Simulation summary

crystal	case	theory	remark	result
amorphous Si3N4 with 4.3 NH2 and 4.3 NH per nm²	tetrakis(tert-butoxo)hafnium adsorbed, 2.33 nm² cell	HSE06-D3(BJ)//r2SCAN+rVV10	not checked against measurements; one patch of a glass that a learned potential made; the slab has a lower form	molecular ΔE_ads (negative for binding) -1.54 eV
EtSH adsorbed on bare cubic TaN(100), distorted	0.65 intact molecules per nm²	r2SCAN+rVV10	the thin slab distorts; the surface is metastable, as it has a lower form	shortest S-Ta bond length between adsorbate and surface 2.62 Å; largest Δr(S–H) upon adsorption 0.014 Å